Computed values

Calculations on Hf2AlC (R3m) with SevenNet-0 (machine-learned potential) yield a lowest optical phonon at the zone centre (negative if imaginary) of 120.3 cm⁻¹.
Calculations on Cs3RbTe2 (P-4m2) (+0.75% biaxial strain in the (001) plane) with r2SCAN+D3(BJ) yield a lowest optical phonon at the zone centre (negative if imaginary) of 36.94 cm⁻¹, a mean electronic relative permittivity of 3.293, a long-wavelength refractive index (mean over directions) of 1.815 and a birefringence (extraordinary less ordinary index) of -0.003.
Calculations on HfCaF6 (C2/m, #12) with HSE06 yield a theoretical band gap of 9.50 eV.
Calculations on In3PBi2 (P3m1, #156) with LDA yield a theoretical band gap of 0.00 eV.
With r²SCAN, we obtain for Pd2ZrLaSb2 (P-3m1, #164) a volume of 22.7 Å³ per atom.
With r²SCAN, we obtain for Al3Hf (Pm-3m, #221) (at 12 GPa) a lowest optical phonon at the zone centre (negative if imaginary) of 236.0 cm⁻¹.
With PBEsol, we obtain for GaZnPt6 (Cmmm, #65) a volume of 14.8 Å³ per atom.
Calculations on In2RuMg6 (P-62m, #189) with PBEsol yield a lowest optical phonon at the zone centre (negative if imaginary) of 48.58 cm⁻¹.
With AM05, we obtain for Pb5SnSiC (I-4, #82) (remark: doubtful: it includes the strain energy of another functional's geometry) a formation energy of 0.69 eV per atom.
With SevenNet-l3i5 (machine-learned potential), we obtain for GaBa3O (Pm-3m, #221) a highest zone-centre vibration of the computed cell of 231.3 cm⁻¹.
Calculations on AsGa3N4 (R3m, #160) with r²SCAN (remark: without LO-TO splitting) yield a highest zone-center phonon frequency of 615 cm⁻¹.
With HSE06, we obtain for SnZnKRb (P2_1/m, #11) (under biaxial strain of +2.4% in the (001) plane) (remark: without LO-TO splitting) a highest zone-center phonon frequency of 228 cm⁻¹.